First-principles data

Task: estimate the LDA result for dhcp gold (remark: doubtful).
Answer: mean Fermi velocity 13.53 10⁵ m/s

Task: estimate the PBE result for tetragonal NiCu2Ag [P4/mmm] (with the lattice vectors of NiCu2Zn) (remark: doubtful).
Answer: mean Fermi velocity 5.265 10⁵ m/s

Q: What does PBEsol give for cubic PtMn3 [Pm-3m] (remark: doubtful)?
A: The mean Fermi velocity is 3.506 10⁵ m/s.

When unstrained MnTe (NiAs type, P63/mmc) is measured, the ordered moment is 5 μB (for Mn).
Q: What does PBE give for alpha-manganese monotelluride (under uniaxial strain of -4.5% in the [0001] direction)?
A: The mean Fermi velocity is 2.703 10⁵ m/s, the largest spin moment on one atom is 3.935 μB, the energy relative to the unstrained cell is 8.356 meV/atom and the uniaxial stress, positive in tension is -2.283 GPa.